LAK ΔSCF on r2SCAN geometries run on low-density amorphous structure of InGaZnO4 at 5.24 grams per cubic centimetre, In atom (with a share of the trapped electrons; neighbours O at 2.14, 2.18, 2.22 and 2.47 Å; nearest metal In at 2.93 Å; 1.75 Å from the defect) at an O vacancy (charge 0; the missing O was bonded to 2 In and 1 Zn; nearest metals In at 1.6 Å, In at 1.7 Å, Zn at 2.2 Å, Ga at 3.2 Å and Zn at 3.3 Å) (remark: not checked against measurements; a learned potential made the glass) finished: In 3d XPS binding energy shift vs. the mean over In atoms in the defect-free film = -0.27 eV